Simulation summary

compound & system & functional & remark & mean initial-state O 1s binding-energy shift (relative to the same atoms without the defect) [eV] \\
\hline
melt-quenched amorphous InGaZnO$_{4}$ (quench rate 3 K/ps) & 11 non-hydroxyl O atoms (those within 4 Å of the defect) at interstitial H (charge -1; as a hydroxyl; nearest metals Ga at 2.4 Å, Ga at 2.4 Å, In at 2.6 Å, In at 2.7 Å and In at 2.9 Å) & r2SCAN & not checked against measurements; a learned potential made the glass; metals trap two of the electrons, and in HSE06 such forms are almost never as stable as charge +1; without the cell's charged background, about 0.2 eV higher per unit of positive charge & -0.15 \\